First-principles data

1. intermetallic LiMgAg₂ (P4/mmm, tetragonal): r²SCAN (remark: doubtful: the cell and its end members may not have kept one structure) E_mix (ref. MgAg and LiAg, both Pm-3m) 6.831 meV per atom
2. intermetallic LiMg₃Ag₄ (Im-3m, cubic): PBE (remark: doubtful) E_mix (ref. MgAg and LiAg, both Pm-3m) -3.190 meV per atom